Calculations on an In atom (neighbours O at 2.08, 2.12, 2.16, 2.17, 2.27 and 2.58 Å; nearest metal Ga at 2.99 Å; 4.58 Å from the defect) at an O vacancy holding one H (charge 0; as H on metal; the missing O was bonded to 1 In, 1 Ga and 1 Zn; nearest metals Zn at 1.8 Å, In at 2.4 Å, Ga at 2.8 Å, In at 3.2 Å and Zn at 3.4 Å) in low-density amorphous InGaZnO₄ (5.53 g/cm³) with LAK on r2SCAN geometries (remark: not checked against measurements; a learned potential made the glass; it may ionize in a larger cell; the isotropic part lacks core polarization; this form is never the stable one in HSE06) yield a Fermi contact term for ¹¹⁵In of 63.2 MHz, a ¹¹⁵In hyperfine coupling tensor principal component (smallest in magnitude) of 62.2 MHz, a ¹¹⁵In A-tensor principal value (middle by absolute value) of 62.5 MHz and a principal value of A(¹¹⁵In) with the largest magnitude of 64.9 MHz.
With HSE06 ΔSCF on r2SCAN geometries, we obtain for a Co interstitial (Coᵢ) in α-Al₂O₃ (R3̄c) (charge +3, atom: Al with 6 O at 1.81 to 1.97 Å and 1 Co at 2.26 Å, 2.3 Å from the defect) (remark: such values missed their lab check, which had only other elements) a ΔBE(Al 2p) vs. defect-free bulk of 1.37 eV.
With CCSD(T)//ωB97X-D3(BJ), we obtain for the gas-phase dissociative ionization e⁻ + MoCp(OH) → Mo(OH)⁺ + Cp + 2 e⁻ (remark: not checked against measurements; some of this molecule's thresholds have a large triples correction) a thermochemical onset at 0 K of 11.84 eV.
With r2SCAN molecular dynamics, we obtain for one impact of a neutral 25 eV Ar atom on Si(100)-(2×1), with one H on each dimer atom (incident along the normal, aimed at a point 0.1 Å from the middle of the widest gap between the top atoms, on a line that passes 1.91 Å from Si 1.2 Å below the top and 0.15 Å from Si 2.5 Å below the top, slab at 0 K) (remark: the slab is thin for this impact; one trajectory, not a mean) a kinetic energy of the atoms remaining in or on the target in the last MD frame (551 fs) of 2.87 eV, a rise in the system's potential energy when the run ends at 551 fs of 10.46 eV and an accumulated damping loss E_damp to the surrounding solid at the last time step (t = 551 fs) of 11.41 eV.
Calculations on an isolated pair of neutral Na and S atoms (lowest electronic state found, relative to the separate atoms) with scalar-relativistic PBE0 (remark: not checked against measurements) yield a V(r = 0.9 Å) of 62.84 eV, a V(r = 1 Å) of 41.46 eV, a V(r = 1.1 Å) of 28.30 eV, a V(r = 1.2 Å) of 19.74 eV, a V(r = 1.3 Å) of 13.79 eV and a V(r = 1.4 Å) of 9.370 eV.
With r2SCAN + T-matrix and Boltzmann transport, we obtain for C on Hf's site in monoclinic HfO2 (P21/c) (neutral, C relaxed off the site, like an interstitial beside a vacancy, 1e20 defects/cm³, averaged over directions) (remark: this method missed its lab check; the host's anharmonic force constants fit less well than usual) a lattice thermal conductivity suppression (1 − κ_L/κ_L,0) at room temperature of 28 % and an excess thermal resistivity at room temperature of 29 m K/kW.
With LAK on r2SCAN geometries, we obtain for Si₃Ge in the P-4m2 structure with 12.5% Ga occupancy of the Ge sublattice (1.5×10²¹ cm⁻³) (non-SOC calculation, ordered alloy host at its undoped r2SCAN lattice constants, periodic neutral impurity array) (remark: not checked against measurements) a host-core-aligned shift of the valence band maximum (VBM) with doping of 0.203 eV, an unfolded spectral weight of the valence band maximum of 94 %, a projection of the VBM state onto Ga of 7.6 %, a doping-induced conduction band edge shift (aligned at the host cores) of 0.133 eV, a Bloch spectral weight of the CB edge of 96 % and a projection of the CBM state onto Ga of 3.5 %.
With harmonic transition-state theory on rev-vdW-DF2, we obtain for the elementary step MoCl₄* + Zn* → MoCl₃* + ZnCl* on Mo(110) (remark: this method missed its lab check on barriers; only an estimate, as no saddle converged) a base-10 logarithm of the per-site forward rate constant in s⁻¹ at 200 °C and unit coverages of 4.2, a base-10 logarithm of the per-site forward rate constant in s⁻¹ at 300 °C and unit coverages of 5.9, a base-10 logarithm of the per-site forward rate constant in s⁻¹ at 400 °C and unit coverages of 7.1 and a log10 of the reverse rate constant in s⁻¹ at 300 °C, per site at unit coverages of 13.1.
Calculations on atomic O adsorbed on GaN(0001), with three Cl for every four top Ga atoms (coverage of 0.95 × 10¹⁴ cm⁻²) with r2SCAN+rVV10 (remark: not checked against measurements; the slab has an unscreened polarization field; a bond of the surface opens) yield an adsorption energy E_ads (negative = exothermic) of -2.51 eV and an adsorption energy relative to ½ O₂ of 0.32 eV.
With r2SCAN+rVV10, we obtain for HF on AlN(101̄0) with every top Al capped by one NH₂ and every top N capped by one H (coverage 1.08 per nm², reacted: split into F (unbound) and H (on N), 1 F-H bond opened) a QTAIM net charge on the adsorbate's original atoms of -0.27 e and an E_vac(after adsorption) − E_vac(before adsorption) of 0.40 eV.
With binary-encounter-Bethe (BEB) theory on Hartree-Fock orbitals with an ωB97M-V threshold, we obtain for gaseous AlMe2(dmae) (name: (2-dimethylaminoethoxo)dimethylaluminium) (remark: not checked against measurements) a Maxwellian-averaged ionization rate coefficient at an electron temperature of 2 eV of 4.8e-16 m³/s, a Maxwellian-averaged ionization rate coefficient at an electron temperature of 3 eV of 3.8e-15 m³/s, a Maxwellian-averaged ionization rate coefficient at an electron temperature of 5 eV of 2.6e-14 m³/s and a Maxwellian-averaged ionization rate coefficient at an electron temperature of 10 eV of 1.4e-13 m³/s.
Calculations on adsorbed Ti(C₂H₄)F₃ on Al-terminated Al₃Ti(110) with rev-vdW-DF2 yield a Bader charge on the adsorbate (net) of -2.57 e, a ΔΦ (after minus before adsorption) at one adsorbate per 1.4 nm² of 0.02 eV and a highest adsorbate normal-mode frequency (harmonic approximation) of 2978 cm^-1.
Calculations on Si at the P position (SiP) in InP (q = -1, without phonon-carrier scattering) with r2SCAN + T-matrix and Boltzmann transport (remark: this method missed its lab check on dopants that give free carriers; the defect's scattering is probably a little low; the change in the bonds probably reaches beyond the atoms calculated) yield a phonon thermal conductivity at room temperature and a defect density of 1 × 10¹⁷ cm⁻³ of 64.2 W/(m·K), a κ_lat(300 K) at a defect concentration of 1×10¹⁸ cm⁻³ of 64.0 W/(m·K), a κ_lat(300 K) at a defect concentration of 1×10¹⁹ cm⁻³ of 62.0 W/(m·K), a k_ph (300 K, defect conc. 1e20 cm⁻³) of 49.4 W/(m·K) and a phonon heat conductivity for 1 × 10²¹ defects per cubic centimeter at room temperature of 26.5 W/(m·K).
With LAK on r2SCAN geometries, we obtain for an O atom (bonded to 2 In, 1 Ga and 1 Zn; to 2 In and 1 Ga without the defect; 2.41 Å from the defect) at an O vacancy holding one H (charge -1; as H on metal; the missing O was bonded to 2 In, 1 Ga and 1 Zn; nearest metals Ga at 1.9 Å, Zn at 1.9 Å, In at 2.1 Å, In at 2.3 Å and In at 3.7 Å) in amorphous In-Ga-Zn-O (In:Ga:Zn = 3:1:2) (remark: such values missed their lab check; a learned potential made the glass; metals trap two of the electrons, and in HSE06 such forms are almost never as stable as charge +1) a ¹⁷O quadrupole coupling constant (C_Q) of 3.58 MHz.
With B2GP-PLYP-D3(BJ)//ωB97X-D3(BJ), we obtain for bond breaking in a free ReS molecule to give neutral Re and S atoms (remark: not checked against measurements; a ground state's spin is unsure) a D_0 of 3.77 eV.
Calculations on MoF6 adsorbed on hydroxylated bixbyite Y2O3(111), with 3.1 bridging OH per nm² (coverage 0.52 per nm², intact) with r2SCAN+rVV10 (remark: a bond of the surface opens) yield a length of the shortest adsorbate-to-surface F-Y bond of 2.39 angstrom, a length of the shortest adsorbate-to-surface Mo-O bond of 1.71 angstrom and a maximum adsorption-induced Mo–F bond length change of 0.280 angstrom.
Calculations on Ru(cyclo[CCHCHCHCHCH])(chd) adsorbed on Ru(0001) (chd: 1,3-cyclohexadiene) with RPBE//rev-vdW-DF2 (remark: the same calculation in rev-vdW-DF2 missed its lab check) yield an energy of formation from Ru(s), CH₄(g) and H₂(g) of 14.26 eV.
With PBE0-D3(BJ)//ωB97X-D3(BJ), we obtain for gaseous W(OMe)4 (name: tetramethoxotungsten) (remark: not checked against measurements) an ionisation energy (vertical) of 6.61 eV, an adiabatic ionisation potential (AIP) of 5.90 eV, an EA_ad of 0.26 eV and a VDE (anion) of 1.08 eV.
With HSE06+rVV10 on r2SCAN+rVV10 geometries, we obtain for one Ni atom on free-standing monolayer h-BN with a single B vacancy, at 2% biaxial tension (where it lands, in a periodic sheet of 71 atoms) an energy of the highest occupied state referenced to the atom-side vacuum level of -6.24 eV and a LUMO energy relative to the vacuum level on the atom's side of -4.43 eV.
With ωB97X-D3(BJ), we obtain for gaseous MnOF2⁻ (quintet, anion of: difluorooxomanganese) a zero-point vibrational energy of 0.137 eV.
With ωB97M-V//ωB97X-D3(BJ), we obtain for the gas-phase dissociative ionization e⁻ + InEt2 → InEt + C2H5⁺ + 2 e⁻ (remark: not checked against measurements) a thermochemical onset at 0 K of 8.92 eV.
With LAK + Boltzmann transport with a constant mean free path, we obtain for hexagonal Cu₂LaMg (P6₃/mmc) (r2SCAN lattice parameters and atomic positions) (remark: not checked against measurements) a transverse orbital magnetoresistance Δρ/ρ at Bλ = 100 T nm (averaged over three axes) of 1.2 %, a transverse orbital magnetoresistance Δρ/ρ at Bλ = 1000 T nm (averaged over three axes) of 31 %, a longitudinal orbital MR ratio [ρ(B) − ρ(0)]/ρ(0) at Bℓ = 100 T nm, three-axis mean of 0.55 % and a longitudinal orbital MR ratio [ρ(B) − ρ(0)]/ρ(0) at Bℓ = 1000 T nm, three-axis mean of 13 %.
Calculations on GaN (wurtzite), Zn content 25% and Hf content 25% of cation sites (zero pressure, one Ga₂₄Zn₁₂Hf₁₂N₄₈ SQS, single-domain state) with HSE06 (remark: not checked against measurements) yield a C11 of 270 GPa, a C12 of 131 GPa, a C13 of 116 GPa, a C33 of 201 GPa and a C44 of 75 GPa.
Calculations on the gas-phase reaction Hf(vinyl)(NMe2)3 → HfH(NMe2)3 + C2H2 with PBE0-D3(BJ) (remark: not checked against measurements) yield a reaction enthalpy ΔH_r at T = 298 K of 199.9 kJ mol⁻¹ and a ΔS(298 K, 1 bar) for the reaction of 132 J/(mol K).